Simulation summary

| Compound | Symmetry | Case | Theory | Remark | Result |
|---|---|---|---|---|---|
| V₄Ti₃Zr₃Si₆ | #38 | neutral native vanadium interstitial, 32-atom simulation cell | OFR2 | - | density of states within about 0.4 eV of the Fermi level 0.612 states/eV per atom |
| Nb₃Br₈ | - | 2D form | r2SCAN meta-GGA | - | density of states within about 0.4 eV of the Fermi level 0.257 states/eV per atom |
| AlNiHf | #189 | point defect Ag_Ni (6-fold site), 1 in every 9 substituted | MGGAC | - | density of states within about 0.4 eV of the Fermi level 0.396 states/eV per atom |
| hexagonal Sb₂Te | #164 | point defect As_Sb (site 1 of 3), 1 in every 24 substituted | DFT-LDA | doubtful | density of states within about 0.4 eV of the Fermi level 0.161 states/eV per atom |
| C11b AlCr₂ | #139 | - | DFT-LDA | doubtful: the average over energy may be far from the value at the Fermi level itself, and can even change the other way | density of states within about 0.4 eV of the Fermi level 0.800 states/eV per atom |
| Cu₃Ag₂Co₃ | #156 | - | mBEEF | - | density of states within about 0.4 eV of the Fermi level 0.584 states/eV per atom; spin polarisation near the Fermi level -51.27 %; largest spin moment on one atom 1.971 μB |
| Ni₄Co₅Ru | #6 | point defect Mn_Co (site 3 of 5), dopant: Mn, 20% | HSE06 hybrid DFT | - | density of states within about 0.4 eV of the Fermi level 0.371 states/eV per atom; spin polarisation near the Fermi level -33.24 %; net spin moment of the cell 15.96 μB; largest spin moment on one atom 3.875 μB |
| RhSnBaGe₂ | #42 | - | WC | - | density of states within about 0.4 eV of the Fermi level 0.418 states/eV per atom |
| Al₄La₃Si₆ | #164 | point defect V_La[0] (12-fold site), 52-atom simulation cell | r2SCAN+SOC | - | density of states within about 0.4 eV of the Fermi level 0.303 states/eV per atom |
| Hf3Al2 | P42/mnm | - | mBEEF | - | density of states within about 0.4 eV of the Fermi level 0.893 states/eV per atom |
| Ti4Fe5Al | P4/mmm | neutral Fe vacancy (next to 6 Fe and 8 Ti), 40-atom cell | DFT (PBEsol) | - | density of states within about 0.4 eV of the Fermi level 0.735 states/eV per atom |
| SnYSe₂O | #129 | - | r2SCAN+D3(BJ)+SOC | - | density of states within about 0.4 eV of the Fermi level 0.149 states/eV per atom |